Simulation summary

Task: estimate the r2SCAN result for a (11-20) slab of C4MoTa2W (P3m1, trigonal) (4.4 Å slab).
Answer: mean nearest-neighbour (NN) spacing 2.084 Å, extent of the slab's atomic coordinates along the surface normal 2.833 Å and shortest interatomic contact 2.023 Å